Compound & Space group & System & Functional & Surface energy σ [J m⁻²] \\
\hline
trigonal NbCr$_{2}$C$_{2}$ & No. 164 & (01$\bar{1}$3) face & r2SCAN meta-GGA & 1.93 \\